Computed values

formula; space group; system; method; result
MoHf2C3; P63mc; -; PBEsol; E_form -0.07 eV/atom
Al₂CS; R3m, #160; -2.4% biaxial strain in the (0001) plane; PBE; "a-axis length 3.374 Å; lattice parameter c 18.42 Å; volumetric mass density 2.690 g cm⁻³; average nearest-neighbour interatomic distance 2.025 Å; smallest first-neighbour distance of sulfur 2.298 Å; maximum first-shell S–neighbour separation r_max 2.635 Å"